Ru(0001) slab with H adatoms in threefold fcc sites at full monolayer coverage, surface Ru atom (bonded to 3 H and 9 Ru, and to O of the adsorbate; 0.1 Å above the adsorbate-free surface's top heavy atom; one of 2 alike) beside intact adsorbed RuO4, θ = 0.99 nm⁻² by PBEsol ΔSCF on r²SCAN+rVV10 geometries (remark: its lab check passed, but had no case like this; at best metastable, as a reacted form is lower) -> Ru 3d5/2 core-level binding energy (CLBE, Fermi-level reference, aligned to one measured peak) 279.97 eV, EB(Ru 3d5/2) − EB(substrate Ru 3d5/2) -0.03 eV